{"compound": "Ge", "space_group": "Fd-3m, no. 227", "system": "cleavage along a (111) plane doped with P at Ge sites, 1.79 P atoms/nm² (1 per 4 primitive surface cells), charge-neutral supercell, cleaved between atomic layers 2.46 Å apart", "method": "r²SCAN+rVV10 on r²SCAN geometries", "remark": "not checked against measurements", "change in rigid work of separation per P atom relative to the pure crystal [eV]": -1.28, "σ_max of the rigid traction–separation curve (estimated at the r²SCAN peak position) [GPa]": 15.1, "relative change in maximum cleavage stress with respect to the pristine crystal, estimated at the separation where the r²SCAN traction peaks [%]": -13.6}